According to TASK, PuCs2O2Br4 in C2/m has a largest local magnetic moment (spin contribution) of 2.772 μB.
According to vdW-DF2, ZnRuSrP in P4/nmm (remark: doubtful: it includes the strain energy of another functional's geometry) has a formation enthalpy of -0.6 eV per atom.
At the PET-OMat-S (machine-learned potential) level, a Ge_Ga center in GaTa2C MAX phase (1-in-8 replacement) shows an energy of substitution of 0.1 eV.
According to DFT (PBEsol), MnRh5In4 in P4/mmm has a V/N of 16 Å^3/atom.
According to rVV10, MoTiW2Se8 in Cm has a DOS near EF (about ±0.4 eV) of 0.369 states/eV per atom.
According to DFT (LDA), a v_Sc^0 center in Sc2YN in R-3m (36-atom supercell, referenced to the pure elements) (remark: doubtful: it includes the strain energy of another functional's geometry) has a ΔEf of 3.3 eV.
According to PBEsol+DMFT, P substituting for Se in Cu2PdGeSe4 in I-42m (1 in 16) has a maximum PM-phase persistent d-shell moment of 0.190 μB and a maximum instantaneous local moment of a d shell of 0.855 μB.
At the r²SCAN+SOC level, the (11-20) surface of WC-type HfS in P-6m2 (10.1 Å film) shows a WF of 3.6 eV.
According to PBEsol+D3(BJ), a S_Se center in Bi3SbSeTe5 in R3m (1-in-4 replacement) (remark: doubtful: it includes the strain energy of another functional's geometry) has an energy of substitution of -0.1 eV.
According to r²SCAN+rVV10, a free-standing 2D crystal of HgPb2O2Cl2 in C2/m (layer count 1) has a theoretical E_gap of 3.3 eV.
According to DFT (PBEsol), LaNaCs2Br2Cl4 in I4/mmm has an orientationally averaged electronic relative permittivity εr,∞ of 2.898, a direction-averaged n(0) of 1.702 and a Δn (ne − no) of 0.017.
At the hybrid DFT (HSE06) level, Pd substituting for Ru in RuO2 in P42/mnm (1 in 8) shows an energy of substitution of 2.1 eV.
At the DFT (r2SCAN) level, Ti3Zr4N7 in P-1 shows a unit-cell parameter a of 3.137 angstrom, a unit-cell edge length b of 7.056 angstrom and a lattice parameter c of 7.704 angstrom.
According to vdW-DF-cx, a Cd_Na center (site 2 of 2) in ScLiNa2Cl6 in R3 (1-in-6 replacement) has a total magnetization of the cell of 1 μB and a largest local magnetic moment (spin contribution) of 0.552 μB.
According to hybrid DFT (HSE06), the NbZnF6(11-20) surface in P312 (10.0 Å thick) has a DOS near EF (about ±0.2 eV) of 0.558 states/eV per atom.
According to hybrid DFT (HSE06), the Bi3SbS6(100) surface in Cmc2_1 (10.9 Å thick) (remark: doubtful: the cells may differ in a second way, such as a distortion that only some of them made, so their differences needn't come from the stated change) has a theoretical Eg^dir of 2.387 eV.
At the hybrid DFT (HSE06) level, PtMnSe3S in Pm shows a largest local magnetic moment (spin contribution) of 3.711 μB.
According to DFT (r2SCAN), Al4Ni7CuTi4 in P-43m has a crystallographic density Dx of 6.370 g/cm³, an average distance from each atom to its closest neighbor of 2.529 angstrom, a unit-cell parameter a of 5.865 angstrom, an average distance from Cu to its 8 nearest neighbors of 2.555 angstrom and an average distance from Ni to its 8 nearest neighbors of 2.537 angstrom.
According to DFT (r2SCAN), the Al2Ca3Si2(100) surface in Immm (10.2 Å thick) has an average distance from each atom to its closest neighbor of 2.763 angstrom, a vertical distance between the film's topmost and bottommost nuclei of 8.547 angstrom and a closest atom–atom distance of 2.380 angstrom.
At the DFT (r2SCAN) level, Ni2Co16P9 in Cm (intermediate pair) shows a DOS near EF (about ±0.4 eV) of 0.538 states/eV per atom, a spin polarisation of the electronic states near the Fermi level of -44.34 %, a total magnetization of the cell of 8.32 μB, a largest local magnetic moment (spin contribution) of 1.490 μB and an E_int of the pair (< 0 for attraction) of 0.013 eV.
At the DFT (r2SCAN) level, a neutral W-on-Ge antisite in W3Ge in Pm-3n (32-atom cell) shows a DOS near EF (about ±0.4 eV) of 0.500 states/eV per atom.
According to DFT (r2SCAN), a Sn_In center in InScYN3 in Pmmn (1-in-8 replacement) has a unit-cell parameter a of 3.306 angstrom, a unit-cell edge length b of 4.730 angstrom, a lattice parameter c of 9.883 angstrom, a mean dopant-site bond length (CN = 6) of 2.285 angstrom and a change in average atomic volume of -0.195 %.
At the hybrid DFT (HSE06) level, the ZnIr3Ru2(110) surface in P4/mmm (5.7 Å thick) shows a DOS near EF (about ±0.2 eV) of 0.832 states/eV per atom.
According to DFT (PBEsol), a v_Sb^0 center in InNi2CoSb in P-6m2 (30 atoms/cell) has a DOS near EF (about ±0.4 eV) of 0.911 states/eV per atom, a spin polarisation of the electronic states near the Fermi level of -21.02 %, a total magnetization of the cell of 4.971 μB and a largest local magnetic moment (spin contribution) of 1.667 μB.
At the DFT (r2SCAN) level, a Ni_Fe center in iron monosilicide in Pm-3m (1-in-16 replacement) shows a unit-cell parameter a of 2.734 angstrom, a mean dopant-site bond length (CN = 8) of 2.390 angstrom and a change in average atomic volume of 0.727 %.
At the DFT (r2SCAN) level, a v_Te^0 center (site 1 of 2) in W3Se2Te4 in P-6m2 (36-atom supercell, referenced to the pure elements) (remark: doubtful: it includes the strain energy of another functional's geometry) shows a ΔEf of 2.2 eV.
According to DFT (LDA), SnNiRhHf in F-43m has a DOS near EF (about ±0.2 eV) of 0.684 states/eV per atom and an average electron speed at the Fermi level of 3.323 10⁵ m/s.
According to r²SCAN+rVV10, an In_Ag center in silver tetracyanoborate in P-43m (1-in-4 replacement) has a theoretical maximum bandgap in the neighbourhood of the Fermi energy of 4.095 eV and a theoretical HOMO-LUMO gap of 4.095 eV.
At the SevenNet-0 (machine-learned potential) level, CuMg2Ca2 in R-3m shows a V/N of 26 Å^3/atom.
At the DFT (LDA) level, the Ni3PdCo(11-20) surface in R3m (5.1 Å thick) shows a theoretical E_gap of 0.0 eV.
According to DFT (r2SCAN), a Mg_V center in C15 V2Ta (1-in-16 replacement) has a DOS near EF (about ±0.4 eV) of 1.069 states/eV per atom.
At the rev-vdW-DF2 level, a Cl_S center (site 4 of 4) in W3TaS8 in Imm2 (1-in-16 replacement) (remark: doubtful: it includes the strain energy of another functional's geometry) shows an energy of substitution of -0.1 eV.